Crystal; System; Theory; Remark; Removal energy of the most easily removed site found, with surface species providing any ligands [eV]
monolayer-H-terminated 4H-SiC(0001̄), one H per surface C atom, after adsorbing 12.2 O per nm²; removal of one surface atom as SiO(g), 0.98 nm² surface cell; HSE06//r2SCAN+rVV10; "not checked against measurements; a rebuilt layer, which a real surface needn't reach; an upper bound; on the hexagonally stacked one of this polytype's two terraces"; 11.33
initially bare tetragonal SrTiO3(001), SrO-ended, after adsorbing 7.4 HBr per nm²; removal of one surface atom as SrBr2(g), 1.21 nm² cell; RPBE//r2SCAN+rVV10; "not checked against measurements; a rebuilt layer, which a real surface needn't reach; an upper bound"; 2.34
initially bare Ru(0001), after adsorbing 11.9 I per nm²; removal of one surface atom as RuI2(g), 0.76 nm² cell; RPBE//r2SCAN+rVV10; "not checked against measurements; a rebuilt layer, which a real surface needn't reach; an upper bound"; 1.79
S/NiSi(010) (coverage 7.1 atoms nm⁻², clean starting surface, Pnma cell with b shortest); removal of one surface atom as SiS(g), 1.13 nm² surface cell; r2SCAN+rVV10; "not checked against measurements; a rebuilt layer, which a real surface needn't reach; an upper bound; the starting surface has a lower form"; 4.03
Cl-substituted m-WO₃(001), initially bare, with 5.5 O per nm² removed and 2 Cl added for each; removal of one surface atom as WO2Cl2(g), 1.08 nm² surface cell; rev-vdW-DF2//r2SCAN+rVV10; "not checked against measurements; a rebuilt layer, which a real surface needn't reach; an upper bound"; 2.38
initially bare Co(0001), after adsorbing 6.3 H per nm²; removal of one surface atom as Co(g), 0.63 nm² cell; rev-vdW-DF2//r2SCAN+rVV10; "not checked against measurements; an upper bound"; 6.57
(101̄0) face of GaN, capped with one F per top-layer Ga and one H per top-layer N, after adsorbing 4.1 HF per nm²; removal of one surface atom as GaF3(g), 0.99 nm² surface cell; RPBE//r2SCAN+rVV10; "not checked against measurements; a rebuilt layer, which a real surface needn't reach; an upper bound"; 1.12
initially clean Au(111) after adsorption of 10.3 Cl atoms per nm²; removal of one surface atom as AuCl3(g), 0.87 nm² surface cell; r2SCAN+rVV10; "not checked against measurements; a rebuilt layer, which a real surface needn't reach; an upper bound"; 2.23
initially bare NbN(100), after replacing 5.2 N per nm² by 3 Cl each; removal of one surface atom as NbCl5(g), 0.78 nm² cell; rev-vdW-DF2//r2SCAN+rVV10; "not checked against measurements; a rebuilt layer, which a real surface needn't reach; an upper bound; r2SCAN+rVV10's magnetism here may be an artefact; the slab may be too thin"; 4.11
initially clean Mo(100) after adsorption of 15.2 Br atoms per nm²; removal of one surface atom as MoBr4(g), 0.79 nm² surface cell; r2SCAN+rVV10; "not checked against measurements; a rebuilt layer, which a real surface needn't reach; an upper bound; r2SCAN+rVV10's magnetism here may be an artefact"; 1.44
Ge(100)-(2×1), with one Cl on each dimer atom, after adsorbing 1.6 O per nm²; removal of one surface atom as GeCl(g), 1.28 nm² cell; r2SCAN+rVV10; "not checked against measurements; a rebuilt layer, which a real surface needn't reach; an upper bound"; 4.48
initially clean Nb(110) after adsorption of 9.8 Br atoms per nm²; removal of one surface atom as NbBr3(g), 0.92 nm² surface cell; r2SCAN+rVV10; "not checked against measurements; an upper bound"; 4.59